We ran HSE06 ΔSCF on r2SCAN+rVV10 geometries on an Al atom (bonded to 3 Cl, and to 3 O of the surface) of intact adsorbed Al2Cl6 on hydroxylated α-Al2O3(0001), with 15.3 bridging OH per nm² (coverage 0.73 per nm²) (remark: not checked against measurements; partly dissociated, with a bond stretched by over 18%) and found that its core-level Al 2p3/2 binding-energy shift (relative to Al bonded to 4 Cl in gaseous Al2Cl6) is -3.56 eV.
We ran PBEsol ΔSCF on r2SCAN+rVV10 geometries on an Al atom (in C2H8AlN2; bonded to N and C, and to 2 N of the surface) of the adsorbed product of the step N-AlEt2* + N2H4 → N-AlEt(NHNH2)* + C2H6 (earlier: AlEt3 monomer binds at N-H and loses Et as C2H6) on (10-10)-oriented AlN whose outermost Al atoms each carry one NH2 and whose outermost N atoms each carry one H (θ = 1.08 nm⁻²) (remark: its lab check passed, but had no case like this; the product may have lower forms) and found that its core-level Al 2p3/2 binding-energy shift (relative to the substrate's own line) is -0.18 eV.